Calculated properties

With PBE+D3, we obtain for SbAs₇ (space group Pm, no. 6) (remark: doubtful) a density of electronic states g(E) within roughly 0.2 eV on either side of the Fermi level of 0.096 states/eV per atom.
Calculations on WMo (space group Ama2, no. 40) ((010) in-plane biaxial strain of +1.2%) with PBE yield a density of electronic states g(E) within roughly 0.2 eV on either side of the Fermi level of 0.496 states/eV per atom, an E_strain of 6.199 meV atom⁻¹ and a mean biaxial stress (tension positive) of 5.112 GPa.
With AM05, we obtain for MnFePd₃Co₃ (space group P2/m, no. 10) a density of electronic states g(E) within roughly 0.2 eV on either side of the Fermi level of 0.975 states/eV per atom, a spin polarization around the Fermi energy of -54.26 % and a largest atomic spin magnetic moment of 3.350 Bohr magnetons.
With PBE, we obtain for W₂CoNi (space group Pmmm, no. 47) ((001) in-plane biaxial strain of +1.5%) a density of electronic states g(E) within roughly 0.2 eV on either side of the Fermi level of 0.754 states/eV per atom, a mean Fermi speed of 3.643 10⁵ m/s, an E_strain of 9.588 meV atom⁻¹ and a mean biaxial stress (tension positive) of 7.855 GPa.